DFT results

[PBE0-D3(BJ)//ωB97X-D3(BJ)] dissociative electron ionisation of isolated IrS3 to IrS2⁺ + S + 2e⁻ (cation rearranged) (remark: not checked against measurements; a ground state's spin is unsure): thermochemical threshold energy at 0 K = 12.77 eV
[PBE0-D3(BJ)//ωB97X-D3(BJ)] dissociative electron capture by gaseous CrI3 to give CrI2⁻ and atomic iodine (remark: not checked against measurements): thermochemical threshold energy at 0 K = -1.37 eV
[r²SCAN-D4//ωB97X-D3(BJ)] F⁻ + Si(OH)3⁺ ion-pair channel of gas-phase SiF(OH)3 under electron impact (remark: not checked against measurements): thermochemical threshold energy at 0 K = 10.41 eV
[B2GP-PLYP-D3(BJ)//ωB97X-D3(BJ)] ionizing collision of an electron with a free SnHF2 molecule producing SnF2 + H⁺ + 2e (remark: not checked against measurements): thermochemical threshold energy at 0 K = 14.26 eV